First-principles data

rev-vdW-DF2 gives HCOO adsorbed on Cu(111) a closest O(ads)–Cu(surf) contact of 2.00 Å, an intra-adsorbate O–C bond length of 1.26 Å and an intra-adsorbate C–H bond length of 1.11 Å.